First-principles data

Nb₅Se₄ in I4/m, Y_Nb defect (7-fold site), site fraction 1/15 | r2SCAN+SOC (remark: doubtful: it includes the strain energy of another functional's geometry) | substitution energy: -1.16 eV